We ran PBEsol+DMFT on B2 MnPd in Pm-3m (remark: not the ground state) and found that its long-time d-shell moment in the paramagnet (maximum over sites) is 3.975 μB and its maximum equal-time d-shell moment is 4.051 μB.
When monoclinic MgCdZn2SeS3 in Cm, no. 8 is calculated with r²SCAN (remark: doubtful: it includes the strain energy of another functional's geometry), the E_mix (ref. MgCdZn2S4 and MgCdZn2Se4, both R3m) is 20.98 meV atom⁻¹.